{"compound": "ZrIn2Al", "space_group": "I4/mmm", "method": "r²SCAN+D3(BJ)", "formation enthalpy [eV atom⁻¹]": -0.37}
{"compound": "Ti2GaSi2", "space_group": "C2/m", "method": "r2SCAN", "V/N [Å^3/atom]": 15.0}
{"compound": "InGa2P2Sb", "space_group": "Imm2", "system": "(100) surface plane, 8.1 Å thick film", "method": "HSE06", "calculated minimum direct band gap [eV]": 1.474}
{"compound": "Hf2Pt2AlBi", "space_group": "I-42d", "method": "PET-MAD-S 1.6 (machine-learned potential)", "polycrystalline shear modulus in the Voigt-Reuss-Hill approximation [GPa]": 48.15, "aggregate Young's modulus Y (VRH) [GPa]": 128.6, "elastic stiffness c11 [GPa]": 187.9, "elastic stiffness c12 [GPa]": 102.7, "elastic stiffness c13 [GPa]": 98.64, "elastic stiffness c33 [GPa]": 194.8}
{"compound": "CsSnS3", "space_group": "P-1", "system": "(110) surface plane, 7.2 Å thick film", "lab value": "bulk CsSnS3 (triclinic, P-1): band gap 2.44 eV", "method": "r2SCAN", "calculated minimum direct band gap [eV]": 2.389}
{"compound": "Ni3Al", "space_group": "Pmmn", "system": "(100) surface plane, 8.1 Å thick film", "method": "PBEsol", "surface formation energy [J m-2]": 2.17}
{"compound": "BaAuSn", "system": "(11-20)-cut slab, ca. 12 Å thick", "method": "HSE06", "calculated bandgap [eV]": 0.00}
{"compound": "Ca3Cu2Mn2As4", "space_group": "P-3m1", "system": "Zn substituting for As (3-fold site), 1 in 12", "method": "PBEsol", "DOS near EF (about ±0.4 eV) [states/eV per atom]": 0.388, "spin polarization around the Fermi energy [%]": -1.72, "maximum spin magnetic moment on a single atom [μB]": 3.452}
{"compound": "Mg4ZnCd3Te8", "space_group": "C2", "method": "PBEsol", "V/N [Å^3/atom]": 33.0}
{"compound": "ordered In0.6Ga0.4P0.4As0.6", "space_group": "Cm", "system": "(010) surface plane, 8.2 Å thick film", "method": "HSE06", "calculated minimum direct band gap [eV]": 1.841}
{"compound": "WPd9Zn2", "space_group": "P4/mmm", "system": "Au(Pd) center (site 3 of 4), doped with 2.78% gold", "method": "r2SCAN", "cell length a [angstrom]": 3.879, "lattice parameter c [angstrom]": 11.74, "⟨dNN⟩ (dopant site, 12-fold coordination) [angstrom]": 2.790, "relative variation of the volume per atom [%]": 0.358}
{"compound": "AgCu3", "space_group": "R-3m", "system": "(11-20) surface plane, 4.0 Å thick film", "method": "r2SCAN", "calculated bandgap [eV]": 0.00}
{"compound": "YSc2In3N6", "space_group": "Pmm2", "system": "C(N) center (site 3 of 6), sublattice concentration 1/12", "method": "HSE06", "calculated ε(lowest unoccupied) − ε(highest occupied) [eV]": 0.000}
{"compound": "ordered W0.75Mo0.25Ge0.5Si1.5", "space_group": "Pm", "system": "V(Si)^0 center (next to 2 Ge, 3 Si and 5 W), 24 atoms per supercell", "method": "r2SCAN", "DOS near EF (about ±0.4 eV) [states/eV per atom]": 0.347}
{"compound": "ordered Cd0.5Hg0.5S0.75Te0.25", "space_group": "Pm", "system": "Te(S)^0 center (site 2 of 3), 32 atoms per supercell", "method": "HSE06", "calculated largest energy gap near the Fermi level [eV]": 0.552, "calculated ε(lowest unoccupied) − ε(highest occupied) [eV]": 0.552}
{"compound": "ScAgTe2", "space_group": "P-421m", "system": "(101) surface plane, 15.1 Å thick film", "method": "PBEsol", "calculated bandgap [eV]": 0.76}